DFT results

* a-SiO<sub>2</sub> (4.1 OH/nm²), reaction Ru(chd)(CO)3 → Ru(chd)(CO)2* + CO (Ru(chd)(CO)3 = tricarbonyl(1,3-cyclohexadiene)ruthenium) at a full inhibitor layer of trimethoxy(propyl)silane (bound by Si(nPr)(OMe)3 + H* → SiC5H13O2* + CH4O; 2.8 per nm²), 1.45 nm² periodic slab, gas held at 10 Pa: transition-state theory on HSE06-D3(BJ)//r²SCAN+rVV10 (remark: not checked against measurements; from a constrained structure, not a true saddle; one patch of a glass that a learned potential made; the final products' energy is unknown; the slab has a lower form; with estimated vibrations) log10 of the net turnover frequency in s⁻¹ at 150 °C, neglecting competing reactions -46.5, log10 of the net turnover frequency in s⁻¹ at 250 °C, neglecting competing reactions -37.7, log10 of the net turnover frequency in s⁻¹ at 350 °C, neglecting competing reactions -31.7
* Ru(0001), with a quarter layer of O in hcp hollows (2×2), reaction H2 → H* + H* (with one H going to the surface's O), 1.01 nm² cell, gas at 10 Pa: transition-state theory on r²SCAN+rVV10 (remark: this method missed its lab check on barriers; the product can fall back, so it assumes a further step that takes 1 s; with estimated vibrations) log10 of the net turnover frequency in s⁻¹ at 150 °C, neglecting competing reactions -5.7, log10 of the net turnover frequency in s⁻¹ at 250 °C, neglecting competing reactions -6.7, log10 of the net turnover frequency in s⁻¹ at 350 °C, neglecting competing reactions -7.3, log10 of the net turnover frequency in s⁻¹ at 450 °C, neglecting competing reactions -7.8
* non-crystalline Si<sub>3</sub>N<sub>4</sub> with 4.3 surface NH<sub>2</sub> and 4.3 surface NH per square nanometer, reaction N-H* + MoCp2H2 → N-MoH2(C5H5)* + CpH (MoCp2H2 = bis(cyclopentadienyl)dihydridomolybdenum) at a full inhibitor layer of acetylacetone (enol) (bound by Hacac + NH2* → C5H7O2* + NH3; 3.4 per nm²), 1.16 nm² periodic slab, gas held at 10 Pa: transition-state theory on rev-vdW-DF2//r²SCAN+rVV10 (remark: not checked against measurements; a structure isn't fully relaxed; from a constrained structure, not a true saddle; its edge-sharing tetrahedra may be unusually reactive; one patch of a glass that a learned potential made; the final products' energy is unknown; the slab has a lower form; with estimated vibrations) log10 of the net turnover frequency in s⁻¹ at 150 °C, neglecting competing reactions -87.1, log10 of the net turnover frequency in s⁻¹ at 250 °C, neglecting competing reactions -70.7, log10 of the net turnover frequency in s⁻¹ at 350 °C, neglecting competing reactions -59.6
* bare (110) face of tungsten, reaction Mo(MeCp)(CO)2(NO) → Mo(MeCp)(CO)(NO)* + CO* (Mo(MeCp)(CO)2(NO) = dicarbonyl(methylcyclopentadienyl)(nitrosyl)molybdenum) at a full inhibitor layer of acetic acid (bound by AcOH → C2H3O2* + ½ H2; 7.4 per nm²), 1.48 nm² periodic slab, gas held at 10 Pa: transition-state theory on r²SCAN+rVV10 (remark: not checked against measurements; a product has no bond to the surface, and might desorb; the inhibitors move aside, over an unknown barrier; the product can fall back, so it assumes a further step that takes 1 s; with estimated vibrations) log10 of the net turnover frequency in s⁻¹ at 150 °C, neglecting competing reactions -34.5, log10 of the net turnover frequency in s⁻¹ at 250 °C, neglecting competing reactions -31.4, log10 of the net turnover frequency in s⁻¹ at 350 °C, neglecting competing reactions -29.2